DFT results

When monoclinic YAl3O6 in Pc, #7 is calculated with r²SCAN, the net magnetic moment μ is 0.0 μ_B/atom. When orthorhombic MnOF in Pmmn, #59 is calculated with r²SCAN+rVV10 (remark: the magnetic order is undecided), the highest magnetic moment on any atom is 3.38 μB, the volume magnetization μ_0M is 0.00 T and the energy of the lowest non-ferromagnetic order relative to the ferromagnetic state is -1 meV per magnetic atom. We ran the RPA on the bulk modulus (on r²SCAN's orbitals) on tetragonal RhVO4 in P43, #78 and found that its B_0 (RPA) is 165 GPa. We ran r²SCAN+rVV10 on HgGe2Bi2 in I41/amd and found that its volume per atom is 32 Å³ per atom.